Calculated properties

r2SCAN ΔSCF on r2SCAN+rVV10 geometries gives a C atom (in C2H6Al; bonded to 3 H and Al; one of 2 alike) of the adsorbed product of the step O-SiMe3* + Al2Me6 → O-Al2Me5* + SiMe4 (earlier: SiMe3(NMe2) binds at O-H and loses NMe2 as HNMe2) on α-cristobalite SiO2(101) with 4.9 single silanols per nm² (coverage 0.61 per nm²) (remark: its lab check passed, but had no case like this; the product may have lower forms) a core-level C 1s binding energy (from the vacuum level of the adsorbate-free surface, calibrated to one measured line) of 288.93 eV.